{"compound": "LuScTa2O8", "space_group": "No. 8", "method": "rSCAN", "remark": "doubtful: it includes the strain energy of another functional's geometry", "E_mix (ref. LuTaO4 and ScTaO4, both C2/m) [meV/atom]": 8.493}